Cl4 Mo1 O1 Tl1, N_{O} in a sheet, site fraction 1/4 / GGA-PBEsol / VBM depth below vacuum: 6.00 eV
Hf2 S2 Se4 Zr1 (C2/m), nanosheet, 2-layer / vdW-DF3-opt2 / VBM depth below vacuum: 5.97 eV
lithium niobium oxide (LiNbO2) (R3m), (11-20) slab, 8.7 Å slab / GGA-PBEsol / VBM depth below vacuum: 3.07 eV
Cs2PtF6 (P-3m1), (11-20) surface, 6.2 Å film / HSE03 / VBM depth below vacuum: 7.03 eV
barium gallium selenide (Ba2GaSe) (Cmcm), (001) slab, 4.5 Å slab / vdW-DF-cx / VBM depth below vacuum: 1.41 eV
As1 Si1, V_{Si}⁰ (site 2 of 3) in a sheet, simulation box of 36 atoms / r²SCAN+D4 / VBM depth below vacuum: 5.25 eV
Cu2 O2 Se2 Sr2 Zn1 (I4/mmm), (100) slab, 6.0 Å slab / HSE / VBM depth below vacuum: 4.05 eV
Sn2SSe3 (P2/m), sheet, 1 layer / DFT-LDA (remark: doubtful) / VBM depth below vacuum: 6.35 eV